amorphous Si3N4 with 4.3 NH2 and 4.3 NH per nm², reaction [C5H9O2]* + HfCl4 → Cl* + [C5H9O2]HfCl3 at a full inhibitor layer of pivalic acid (bound by tBuCOOH + NH2* → C5H9O2* + NH3; 3.4 per nm²), less one molecule per cell,, 1.16 nm² cell, gas at 10 Pa by transition-state theory on ωB97M-V//r2SCAN+rVV10 (remark: not checked against measurements; an unconfirmed saddle; its edge-sharing tetrahedra may be unusually reactive; one patch of a glass that a learned potential made; the slab has a lower form; with estimated vibrations) => log10 k_fwd (k_fwd in s⁻¹, adsorbed reactant) at 250 °C -6.0
OH-terminated amorphous SiO2 (4.1 OH nm⁻²), reaction O-[C2H6ClSi]* + MoO2Cl2 → O-MoOCl2(O[C2H6ClSi])* at a full inhibitor layer of dichlorodimethylsilane (bound by SiMe2Cl2 + H* → SiC2H6Cl* + HCl; 2.8 per nm²), 1.45 nm² supercell, gas pressure 10 Pa by transition-state theory on optB88-vdW//r2SCAN+rVV10 (remark: not checked against measurements; one patch of a glass that a learned potential made; the slab has a lower form; with estimated vibrations) => log10 k_fwd (k_fwd in s⁻¹, adsorbed reactant) at 400 °C 0.3
OH-terminated amorphous HfO2 (6.7 OH nm⁻²), reaction PH2(tBu) → PH(tBu)* + H* (PH2(tBu) = (tert-butyl)phosphine), 1.19 nm² supercell, gas pressure 10 Pa by transition-state theory on HSE06-D3(BJ)//r2SCAN+rVV10 (remark: r2SCAN+rVV10 missed its lab check on sticking probabilities; from a constrained structure, not a true saddle; one patch of a glass that a learned potential made; with estimated vibrations) => log10 k_fwd (k_fwd in s⁻¹, adsorbed reactant) at 250 °C -6.4
W (110), bare, reaction [C2H6N]* + Hf(OtBu)4 → OtBu* + [C2H6N]Hf(OtBu)3 (Hf(OtBu)4 = tetrakis(tert-butoxo)hafnium) at a full inhibitor layer of bis(dimethylamino)dimethylsilane (bound by SiMe2(NMe2)2 → SiC4H12N* + C2H6N*; 1.3 per nm²), 1.48 nm² supercell, gas pressure 10 Pa by transition-state theory on optB88-vdW//r2SCAN+rVV10 (remark: not checked against measurements; from a constrained structure, not a true saddle; with estimated vibrations) => log10 k_fwd (k_fwd in s⁻¹, adsorbed reactant) at 250 °C -29.9
OH-terminated amorphous Al2O3 (7.2 OH nm⁻²), reaction O-H* + Ru(tmm)(CO)3 → O-Ru(CO)3(tmm·H)* (Ru(tmm)(CO)3 = tricarbonyl(trimethylenemethane)ruthenium) at a full inhibitor layer of ethanol (bound by EtOH + OH* → C2H5O* + H2O; 5.4 per nm²), less one molecule per cell,, 1.11 nm² supercell, gas pressure 10 Pa by transition-state theory on HSE06-D3(BJ)//r2SCAN+rVV10 (remark: not checked against measurements; one patch of a glass that a learned potential made; the slab has a lower form; with estimated vibrations) => log10 k_fwd (k_fwd in s⁻¹, adsorbed reactant) at 250 °C -17.2
Mo (110), bare, reaction Ru(EtCp)2 → Ru(EtCp)* + EtCp* (Ru(EtCp)2 = bis(ethylcyclopentadienyl)ruthenium) at a full inhibitor layer of acetic acid (bound by AcOH → C2H3O* + O* + ½ H2; 3.9 per nm²), 1.54 nm² supercell, gas pressure 10 Pa by transition-state theory on optB88-vdW//r2SCAN+rVV10 (remark: not checked against measurements; from a constrained structure, not a true saddle; the top may be a constrained point on the way into the layer; with estimated vibrations) => log10 k_fwd (k_fwd in s⁻¹, adsorbed reactant) at 250 °C -9.8
amorphous WO3 with 4.1 OH per nm² (a model of tungsten's native oxide), reaction MoCl5 → MoCl4* + Cl* at a full inhibitor layer of butanethiol (bound by BuSH + OH* → C4H9S* + H2O; 4.1 per nm²), 1.46 nm² cell, gas at 10 Pa by transition-state theory on optB88-vdW//r2SCAN+rVV10 (remark: not checked against measurements; from a constrained structure, not a true saddle; one patch of a glass that a learned potential made; with estimated vibrations) => log10 k_fwd (k_fwd in s⁻¹, adsorbed reactant) at 400 °C 12.9
clean (100) surface of TiN, reaction [C2H3O2]* + Ru(PhEt)(Et-chd) → [C2H3O2]Ru(PhEt)* + Et-chd (Ru(PhEt)(Et-chd) = (1-ethyl-1,4-cyclohexadiene)(ethylbenzene)ruthenium) at a full inhibitor layer of acetic acid (bound by AcOH → C2H3O2* + ½ H2; 5.6 per nm²), 1.78 nm² supercell, gas pressure 10 Pa by transition-state theory on rev-vdW-DF2//r2SCAN+rVV10 (remark: not checked against measurements; from a constrained structure, not a true saddle; its electronic state is in doubt; with estimated vibrations) => log10 k_fwd (k_fwd in s⁻¹, adsorbed reactant) at 250 °C -36.9
Ru (0001), bare, reaction Ta(NMe2)5 → Ta(NMe2)4* + NMe2* (Ta(NMe2)5 = pentakis(dimethylamido)tantalum) at a full inhibitor layer of aniline (bound by aniline → C6H6N* + ½ H2; 1.9 per nm²), less one molecule per cell,, 1.57 nm² supercell, gas pressure 10 Pa by transition-state theory on optB88-vdW//r2SCAN+rVV10 (remark: not checked against measurements; an unconfirmed saddle; with estimated vibrations) => log10 k_fwd (k_fwd in s⁻¹, adsorbed reactant) at 250 °C -0.4
Ge(100)-(2×1):H with one H per dimer atom, reaction Ge-H* + Ge2H6 → Ge-GeH3* + GeH4, 1.28 nm² supercell, gas pressure 10 Pa by transition-state theory on optB88-vdW//r2SCAN+rVV10 (remark: r2SCAN+rVV10 missed its lab check on sticking probabilities; a lower path may exist; with estimated vibrations) => log10 k_fwd (k_fwd in s⁻¹, adsorbed reactant) at 250 °C -5.4
hydroxylated monoclinic ZrO2(-111) with 4.5 bridging OH nm⁻², reaction O-H* + HfCl4 → O-HfCl3* + HCl at a full inhibitor layer of butylphosphonic acid (bound by BuPO3H2 + OH* → PC4H10O3* + H2O; 4.5 per nm²), less one molecule per cell,, 1.33 nm² supercell, gas pressure 10 Pa by transition-state theory on HSE06-D3(BJ)//r2SCAN+rVV10 (remark: not checked against measurements; from a constrained structure, not a true saddle; the reference layer relaxed to a lower form; the true top may be higher; with estimated vibrations) => log10 k_fwd (k_fwd in s⁻¹, adsorbed reactant) at 250 °C 5.8
Si(100)-(2×1), with one H on each dimer atom, reaction Ru(C6H6)(chd) → RuC12H14(H)* (in which its Ru-C bond parts, with what it took from the surface in brackets; Ru(C6H6)(chd) = (benzene)(1,3-cyclohexadiene)ruthenium), 1.18 nm² cell, gas at 10 Pa by transition-state theory on rev-vdW-DF2//r2SCAN+rVV10 (remark: this method missed its lab check on sticking probabilities; a lower path may exist; with estimated vibrations) => log10 k_fwd (k_fwd in s⁻¹, adsorbed reactant) at 250 °C 0.9
wz-CoO(0001) with 5.7 bridging OH nm⁻², as a model of the native oxide on cobalt, reaction [C4H9S]* + Ru(EtCp)2 → EtCp* + [C4H9S]Ru(EtCp) (Ru(EtCp)2 = bis(ethylcyclopentadienyl)ruthenium) at a full inhibitor layer of butanethiol (bound by BuSH + OH* → C4H9S* + H2O; 5.7 per nm²), 1.40 nm² supercell, gas pressure 10 Pa by transition-state theory on rev-vdW-DF2//r2SCAN+rVV10 (remark: not checked against measurements; a structure isn't fully relaxed; from a constrained structure, not a true saddle; this method nearly closes the oxide's gap; with estimated vibrations) => log10 k_fwd (k_fwd in s⁻¹, adsorbed reactant) at 250 °C -81.0
bare Cu(111), reaction HfCp(NMe2)3 → Hf(C5H5)(NMe2)2* + NMe2* (HfCp(NMe2)3 = (cyclopentadienyl)tris(dimethylamido)hafnium) at a full inhibitor layer of pyrrole (bound by pyrrole → C4H4N* + ½ H2; 4.0 per nm²), less one molecule per cell,, 1.48 nm² cell, gas at 10 Pa by transition-state theory on rev-vdW-DF2//r2SCAN+rVV10 (remark: not checked against measurements; a surface atom is drawn up, over an unknown barrier; from a constrained structure, not a true saddle; the inhibitors move aside, over an unknown barrier; with estimated vibrations) => log10 k_fwd (k_fwd in s⁻¹, adsorbed reactant) at 250 °C -5.1
Si0.5Ge0.5(100)-(2×1) slab with one H adsorbed on each atom of the surface dimers, reaction Ge-H* + aniline → Ge-NHPh* + H2, 1.22 nm² supercell, gas pressure 10 Pa by transition-state theory on HSE06-D3(BJ)//r2SCAN+rVV10 (remark: r2SCAN+rVV10 missed its lab check on sticking probabilities; from a constrained structure, not a true saddle; one random arrangement of the alloy; with estimated vibrations) => log10 k_fwd (k_fwd in s⁻¹, adsorbed reactant) at 250 °C -8.2